Formula & Space group & Theory & Effective mass of electrons [m₀] \\
\hline
K₂AuAs & #63 & r2SCAN & 0.32 \\
Pb2BO3Br & P321 & r2SCAN & 0.83 \\